1. Gd,Sc-codoped t-HfO2 (P42/nmc) with 6.25% Gd and 6.25% Sc on the cation sublattice and 3.12% of O sites vacant for charge compensation, 0 GPa, Hf28Gd2Sc2O62 quasirandom supercell, single configuration: r2SCAN (remark: the same calculation in r2SCAN+rVV10 missed its lab check; the tetragonal cell is distorted, and is tetragonal only on average) mean static permittivity (at fixed strain) 26.4, lowest principal static permittivity (at fixed strain) 22.0, middle principal static permittivity (at fixed strain) 26.7, highest principal static permittivity (at fixed strain) 30.5
2. undoped tetragonal ZrO2 (P42/nmc) with charge-uncompensated vacancies on 3.12% of O sites, Zr32O62 cell at its equilibrium lattice parameters: LDA (remark: the same calculation in r2SCAN+rVV10 missed its lab check) mean static permittivity (at fixed strain) 41.1, lowest principal static permittivity (at fixed strain) 20.6, middle principal static permittivity (at fixed strain) 50.2, highest principal static permittivity (at fixed strain) 52.5
3. (100)-oriented TiO2/ZrO2 superlattice in the rutile structure, 3 and 3 cation planes in turn, stress-free, space group P2, the ideal rutile cell's axes, single domain at 0 K and fixed strain: LDA (remark: the same calculation in r2SCAN+rVV10 missed its lab check; the cell is polar, so this may be a frozen ferroelectric's response; undoped rutile TiO2 comes out much too soft) mean static permittivity 43.4, static permittivity normal to the layers 44.1, static permittivity along a 44.1, static permittivity along b 49.0, static permittivity along c 37.2
4. Hf0.5Zr0.5O2:La (Pca2₁, 12.5% cation-site substitution, 3.12% of O sites vacant for charge balance), (001) film, +2% biaxial strain, one Hf14Zr14La4O62 SQS: r2SCAN (remark: not checked against measurements; the polar phase is strongly distorted) mean static permittivity (at fixed strain) 30.1, static permittivity normal to the film (at fixed strain) 34.5, mean optical permittivity 4.74, static permittivity along the long axis a (at fixed strain) 23.6, static permittivity along b (at fixed strain) 32.0, static permittivity along the polar axis c (at fixed strain) 34.5
5. MgO in the rock-salt structure with Be occupying 4 of the 16 Mg sites in the cell, one quasi-random cell, (111) film at 0% biaxial strain, space group P1, pseudocubic axes a ≤ b ≤ c, single domain at 0 K and fixed strain: r2SCAN+rVV10 with PBEsol's Born charges and ε∞ (remark: this method missed its lab check; for one orientation of the dopants; r2SCAN+rVV10 misses the rise in permittivity seen in real (Be,Mg)O films) mean static permittivity 9.60, static permittivity normal to the film 9.06, static permittivity along a 9.22, static permittivity along b 9.63, static permittivity along c 9.95
6. tetragonal (P42/nmc) HfO2 with Sc on 6.25% of the cation sites and compensating vacancies on 1.56% of the O sites, clamped to the polar phase's (111) plane at -3% biaxial strain, in its own lowest orientation, one quasi-random Hf30Sc2O63 cell: r2SCAN (remark: the same calculation in r2SCAN+rVV10 missed its lab check; the tetragonal cell is distorted, and is tetragonal only on average) mean static permittivity (at fixed strain) 20.7, static permittivity normal to the film (at fixed strain, with its fourfold axis at about 55° to the film's normal) 17.4, lowest principal static permittivity (at fixed strain) 15.9, middle principal static permittivity (at fixed strain) 20.1, highest principal static permittivity (at fixed strain) 26.0
7. tetragonal (P42/nmc) Hf0.5Zr0.5O2 with Se on 3.12% of the anion sites, 0 GPa, Hf16Zr16O62Se2 quasirandom supercell, single configuration: HSE06 (remark: the same calculation in r2SCAN+rVV10 missed its lab check; the tetragonal cell is distorted, and is tetragonal only on average; functionals disagree widely) mean static permittivity (at fixed strain) 29.2, lowest principal static permittivity (at fixed strain) 19.7, middle principal static permittivity (at fixed strain) 32.4, highest principal static permittivity (at fixed strain) 35.6
8. polar orthorhombic (Pca21) HfO2 with Nd on 6.25% of the cation sites and compensating vacancies on 1.56% of the O sites, (111) film at -2% biaxial strain, one quasi-random Hf30Nd2O63 cell: PBEsol (remark: not checked against measurements) mean static permittivity (at fixed strain) 22.4, static permittivity normal to the film (at fixed strain) 24.4, mean optical permittivity 5.09, static permittivity along the long axis a (at fixed strain) 19.7, static permittivity along b (at fixed strain) 23.7, static permittivity along the polar axis c (at fixed strain) 23.8
9. polar orthorhombic (Pca21) ZrO2 with Ca on 3.12% of the cation sites and compensating vacancies on 1.56% of the O sites, (111) film at -2% biaxial strain, one quasi-random Zr31CaO63 cell: r2SCAN+rVV10 (remark: not checked against measurements) mean static permittivity (at fixed strain) 24.3, static permittivity normal to the film (at fixed strain) 26.0, mean optical permittivity 4.99, static permittivity along the long axis a (at fixed strain) 20.3, static permittivity along b (at fixed strain) 24.6, static permittivity along the polar axis c (at fixed strain) 28.1
10. tetragonal (P42/nmc) HfO2 co-doped with 6.25 at.% La and 6.25 at.% Ta (cation basis), 0% biaxial strain relative to the polar phase's (001) plane, lowest-energy orientation for this phase, one Hf28La2Ta2O64 SQS cell: LDA (remark: the same calculation in r2SCAN+rVV10 missed its lab check; the tetragonal cell is distorted, and is tetragonal only on average) mean static permittivity (at fixed strain) 31.6, static permittivity normal to the film (at fixed strain, with its fourfold axis in the film's plane) 38.4, lowest principal static permittivity (at fixed strain) 19.9, middle principal static permittivity (at fixed strain) 36.3, highest principal static permittivity (at fixed strain) 38.5
11. Cr-doped m-HfO2 (P21/c), 6.25 cat% Cr, with 1.56% compensating O vacancies, 0 GPa, Hf30Cr2O63 quasirandom supercell, single configuration: r2SCAN mean static permittivity (at fixed strain) 17.5, lowest principal static permittivity (at fixed strain) 14.7, middle principal static permittivity (at fixed strain) 17.9, highest principal static permittivity (at fixed strain) 19.7
12. Pca2_1 Hf0.5Zr0.5O2:(La,Si) with 6.25% La and 3.12% Si on the cation sublattice and 1.56% charge-compensating V_O on the O sublattice, 0 GPa, Zr15Hf14La2SiO63 quasirandom supercell, single configuration: LDA mean static permittivity (at fixed strain) 24.4, static permittivity along the long axis a (at fixed strain) 20.9, static permittivity along b (at fixed strain) 26.2, static permittivity along the polar axis c (at fixed strain) 26.2
13. ZrO2:Nd (Pca2₁, 6.25% cation-site substitution, 1.56% of O sites vacant for charge balance), 0 GPa, Zr30Nd2O63 quasirandom supercell, single configuration: r2SCAN mean static permittivity (at fixed strain) 26.7, static permittivity along the long axis a (at fixed strain) 22.3, static permittivity along b (at fixed strain) 28.1, static permittivity along the polar axis c (at fixed strain) 29.7
14. P42/nmc-phase Hf0.5Zr0.5O2 whose cation sites are 6.25% Mn and whose O sites are 3.12% vacant, the vacancies compensating the dopant, 0 GPa, Hf15Zr15Mn2O62 quasirandom supercell, single configuration: PBEsol (remark: the same calculation in r2SCAN+rVV10 missed its lab check) mean static permittivity (at fixed strain) 45.3, lowest principal static permittivity (at fixed strain) 21.8, middle principal static permittivity (at fixed strain) 44.7, highest principal static permittivity (at fixed strain) 69.5
15. HfO2, tetragonal, S.G. P42/nmc, lattice-matched to the polar phase's (011) plane under 0% biaxial strain, in its own preferred orientation by energy: PBEsol (remark: the same calculation in r2SCAN+rVV10 missed its lab check; functionals disagree widely) mean static permittivity (at fixed strain) 111.0, static permittivity normal to the film (at fixed strain, with its fourfold axis in the film's plane) 186.2, lowest principal static permittivity (at fixed strain) 17.6, middle principal static permittivity (at fixed strain) 129.2, highest principal static permittivity (at fixed strain) 186.2
16. m-phase ZrO2 with P21/c symmetry, lattice-matched to the polar phase's (111) plane under -3% biaxial strain, in its own preferred orientation by energy: LDA (remark: not checked against measurements) mean static permittivity (at fixed strain) 20.1, static permittivity normal to the film (at fixed strain, with its long axis at about 55° to the film's normal, its twofold axis at about 55° to the film's normal and the normal within its acute angle) 21.6, mean optical permittivity 5.38, lowest principal static permittivity (at fixed strain) 15.8, middle principal static permittivity (at fixed strain) 20.4, highest principal static permittivity (at fixed strain) 24.1
17. tetragonal (P42/nmc) HfO2 with Sc on 18.8% of the cation sites and compensating vacancies on 4.69% of the O sites, stress-free, one quasi-random Hf26Sc6O61 cell: HSE06 (remark: the same calculation in r2SCAN+rVV10 missed its lab check; the tetragonal cell is distorted, and is tetragonal only on average; nearer to cubic than to tetragonal) mean static permittivity (at fixed strain) 23.3, lowest principal static permittivity (at fixed strain) 21.4, middle principal static permittivity (at fixed strain) 23.1, highest principal static permittivity (at fixed strain) 25.3
18. perovskite-type SrTiO3 in which sodium replaces 1 of the strontium atoms and fluorine replaces 1 of the oxygen atoms in 8 formula units, Cm symmetry, lowest in energy of the configurations tested, zero-stress cell, axes apc ≤ bpc ≤ cpc, single domain at constant strain and 0 K: PBEsol (remark: the same calculation in r2SCAN+rVV10 missed its lab check; functionals disagree over twofold along one direction; the cell is polar, so this may be a frozen ferroelectric's response; omits the quantum motion that keeps real SrTiO3 non-polar) mean static permittivity 138, static permittivity along a 132, static permittivity along b 132, static permittivity along c 151
19. Y-doped m-HfO2 (P21/c), 12.5 cat% Y, with 3.12% compensating O vacancies, +2% biaxial strain relative to the polar phase's (111) plane, lowest-energy orientation for this phase, one Hf28Y4O62 SQS cell: PBEsol (remark: not checked against measurements) mean static permittivity (at fixed strain) 18.9, static permittivity normal to the film (at fixed strain, with its long axis at about 55° to the film's normal, its twofold axis at about 55° to the film's normal and the normal within its obtuse angle) 19.3, mean optical permittivity 4.94, lowest principal static permittivity (at fixed strain) 16.2, middle principal static permittivity (at fixed strain) 19.6, highest principal static permittivity (at fixed strain) 20.8
20. monoclinic (P21/c) HfO2 with Y on 6.25% of the cation sites and Ta on 6.25% of the cation sites, clamped to the polar phase's (001) plane at +2% biaxial strain, in its own lowest orientation, one quasi-random Hf28Y2Ta2O64 cell: PBEsol (remark: not checked against measurements) mean static permittivity (at fixed strain) 18.8, static permittivity normal to the film (at fixed strain, with its long axis in the film's plane and its twofold axis in the film's plane) 21.6, mean optical permittivity 4.97, lowest principal static permittivity (at fixed strain) 15.6, middle principal static permittivity (at fixed strain) 19.0, highest principal static permittivity (at fixed strain) 21.7
21. ZrO2:Be (Pca2₁, 3.12% cation-site substitution, 1.56% of O sites vacant for charge balance), (001) film, -2% biaxial strain, one Zr31BeO63 SQS: r2SCAN+rVV10 (remark: not checked against measurements) mean static permittivity (at fixed strain) 25.8, static permittivity normal to the film (at fixed strain) 32.0, mean optical permittivity 4.98, static permittivity along the long axis a (at fixed strain) 20.4, static permittivity along b (at fixed strain) 25.1, static permittivity along the polar axis c (at fixed strain) 32.0
22. polar orthorhombic (Pca21) ZrO2 with Er on 6.25% of the cation sites and compensating vacancies on 1.56% of the O sites, stress-free, one quasi-random Zr30Er2O63 cell: r2SCAN+rVV10 mean static permittivity (at fixed strain) 25.2, static permittivity along the long axis a (at fixed strain) 21.1, static permittivity along b (at fixed strain) 26.3, static permittivity along the polar axis c (at fixed strain) 28.1
23. monoclinic HfO2 (P21/c) alloyed with Al and Ta at 3.12% and 3.12% of the metal sites, respectively, 0 GPa, Hf30AlTaO64 quasirandom supercell, single configuration: PBEsol mean static permittivity (at fixed strain) 18.6, lowest principal static permittivity (at fixed strain) 15.3, middle principal static permittivity (at fixed strain) 19.3, highest principal static permittivity (at fixed strain) 21.2
24. vacancy-compensated P21/c HfO2 with 6.25 cation% Al and 1.56% of the O sites empty (dopants filling adjacent cation layers in sequence, layer normal along c of the polar phase), Hf30Al2O63 cell at its equilibrium lattice parameters: r2SCAN mean static permittivity (at fixed strain) 17.6, lowest principal static permittivity (at fixed strain) 15.0, middle principal static permittivity (at fixed strain) 18.0, highest principal static permittivity (at fixed strain) 19.7